1. Si30C10O55H30 model of organosilicate glass (SiCOH) with a methyl-to-silicon ratio of 1:3, reaction Si-CH3 + HF → Si-F + CH4 of one molecule with one Si-CH3 bond, single site chosen for a low-energy transition state: bond length 1.84 Å, Si under attack with 3 O and 1 C neighbors, departing C with 3 H and 1 Si neighbors and angles to the bond of 110°, 111° and 112°: r2SCAN+rVV10 (remark: not checked against measurements; the glass is a bond-switching model) reactant complex energy with respect to the isolated molecule and the empty glass -0.42 eV
2. amorphous SiCN:H dielectric whose H atomic fraction is 39% (represented by Si36N22C28H54), reaction Si-N + H2 → Si-H + H-N of one molecule with one Si-N bond, one bond picked for low ETS, r = 1.75 Å, attacked Si coordination: 2 N + 2 C, leaving N coordination: 1 H + 2 Si at 108°/115° to the bond: r2SCAN on r2SCAN+rVV10 geometries (remark: not checked against measurements; the glass is a bond-switching model) reactant complex energy with respect to the isolated molecule and the empty glass -0.02 eV
3. amorphous SiBCN with 8 at.% H (Si28B24N54C8H10 model), reaction Si-N + H2 → Si-H + H-N of one molecule with one Si-N bond, one representative bond of length 1.74 Å between the attacked Si (bound to 4 N) and the departing N (bound to 1 B and 2 Si, at 116° and 121° to the bond): PBE0-D3(BJ) on r2SCAN+rVV10 geometries (remark: not checked against measurements; the glass is a bond-switching model; other bonds change too; this glass's gap and easiest reactions may be those of defects) reactant complex energy with respect to the isolated molecule and the empty glass 0.27 eV
4. OH-containing amorphous SiO2 (OH/Si molar ratio 1/6, cell composition Si36O75H6), reaction Si-O + NH3 → Si-NH2 + H-O of one molecule with one Si-O bond, at one Si–O–Si linkage of 152°, 1.62 Å breaking bond selected for a low-energy final state, target Si bonded to 4 O, leaving O to 2 Si: r2SCAN+rVV10 (remark: not checked against measurements; the glass is a bond-switching model) reactant complex energy with respect to the isolated molecule and the empty glass -0.83 eV
5. p-OSG (SiCOH) with 2 CH3 per 3 Si (cell composition Si27C18O45H54), reaction Si-O + H2O → Si-OH + H-O of one molecule with one Si-O bond, for one representative 1.63 Å Si–O bond, attacked Si coordinated by 3 O and 1 C, leaving O by 2 Si, Si–O–Si angle 133°: r2SCAN+rVV10 (remark: not checked against measurements; the glass is a bond-switching model) reactant complex energy with respect to the isolated molecule and the empty glass -0.37 eV
6. a-SiN:H with 20 at.% H (Si44N62H26 model), reaction Si-H + H2S → Si-SH + H2 of one molecule with one Si-H bond, cleavage of one typical 1.48 Å bond between the attacked Si (bonded to 2 H, 2 N) and H (bonded to 1 Si): PBE0-D3(BJ) on r2SCAN+rVV10 geometries (remark: not checked against measurements; the glass is a bond-switching model; other bonds change too) reactant complex energy with respect to the isolated molecule and the empty glass 0.56 eV
7. borophosphosilicate glass (BPSG) with 3 B and 2 P atoms per 14 Si atoms (Si28B6P4O75 cell), reaction Si-O + H2O → Si-OH + H-O of one molecule with one Si-O bond, breaking one 1.62 Å bond, chosen for its low saddle-point energy, between an attacked Si with 4 O ligands and a leaving O linking 2 Si at an angle of 144°: PBE0-D3(BJ) on r2SCAN+rVV10 geometries (remark: not checked against measurements; the glass is a bond-switching model) reactant complex energy with respect to the isolated molecule and the empty glass -0.44 eV
8. SiN:H (Si-rich, amorphous, H content 13 at.%, model Si52N56H16), reaction Si-H + H2O → Si-OH + H2 of one molecule with one Si-H bond, at one 1.49 Å bond picked for a low transition state and for a low product, with the attacked Si bonded to 2 H and 2 N, and the leaving H to 1 Si: PBE0-D3(BJ) on r2SCAN+rVV10 geometries (remark: not checked against measurements; the glass is a bond-switching model) reactant complex energy with respect to the isolated molecule and the empty glass -0.45 eV